Computed values

Calculations on Hf3Sc3CoSb2 (P-62m, no. 189) with r²SCAN yield an electronic DOS in a window of about ±0.2 eV centered on the Fermi energy of 1.228 states/eV per atom. Calculations on Cr5Ir (P4/mmm) (at 4 GPa) with SCAN+rVV10 (remark: doubtful) yield a net magnetic moment μ of 0.45 Bohr magnetons per atom. Calculations on La2AsBi (P4/mmm, no. 123) with MS1 yield an electronic DOS in a window of about ±0.2 eV centered on the Fermi energy of 0.086 states/eV per atom. With rev-vdW-DF2, we obtain for ZrSnS2Se2 (P3m1, no. 156) an electron effective mass of 0.42 m_e. Calculations on Na6AsPS8 (Pm, no. 6) (+2% [001] uniaxial strain) with PBE0 yield a calculated energy gap of 4.14 eV. With HSE06+D3, we obtain for BSe (boron monoselenide) (R-3m, no. 166) (at 2 GPa) a cell length a of 3.217 Å, a unit cell dimension c of 20.61 Å, a density of 4.845 g/cc, a ⟨dNN⟩ of 1.873 Å, a minimum first-shell distance around Se of 2.068 Å and a largest Se–ligand distance in the first coordination shell of 2.068 Å. Calculations on ordered Sc0.5Ga0.5N (P-3m1, no. 164) with r²SCAN yield a volume per atom of 10.5 A^3/atom. With GGA-PBEsol, we obtain for Fe2WCSn (P4/mmm, no. 123) (biaxially strained by -2% in the (001) plane) a net magnetic moment μ of 0.64 Bohr magnetons per atom. With GW (G0W0@HSE06), we obtain for Bi3S3O2 (I4/mmm, no. 139) (at 1 GPa) a calculated energy gap of 0.92 eV. With GGA-PBEsol, we obtain for Na2Fe2OSe2 (I4/mmm, no. 139) (up-down-up-down spin configuration) a net magnetic moment μ of 0.00 Bohr magnetons per atom. Calculations on Pd6NiAl2 (Fmmm, no. 69) with SevenNet-0 (machine-learned potential) (remark: doubtful: it relaxed to a cell whose proportions differ from the given one's by over 8%) yield a compression modulus of 154 GPa. With HSE, we obtain for KIrTe2 (R-3m) a calculated Eg^dir of 1.711 eV, a GH of 27.31 GPa, an E_VRH of 69.05 GPa, a single-crystal elastic constant C11 of 125.7 GPa, a single-crystal elastic constant C12 of 36.34 GPa and a single-crystal elastic constant C13 of 25.75 GPa. With GGA-PBEsol, we obtain for Au6Cd (R-3, no. 148) a formation energy per atom of -0.04 eV per atom. Calculations on CaEuMg4Cu4 (P-1, no. 2) with HSE yield a calculated energy gap of 0.00 eV. Calculations on HfMoSnS6 (Cm, no. 8) with PBEsol+DMFT yield a maximum long-time d-shell magnetic moment in the paramagnetic phase of 0.516 Bohr magnetons, an instantaneous d-shell moment (maximum over sites) of 1.881 Bohr magnetons and a quasiparticle mass enhancement of 1.281. Calculations on CsScMnCl6 (P312, no. 149) with HSE yield a density of 2.504 g/cc, a ⟨dNN⟩ of 2.618 Å, a cell length a of 6.614 Å, a unit cell dimension c of 7.799 Å and a Cl-site bond length averaged over the 2 nearest neighbours of 2.526 Å.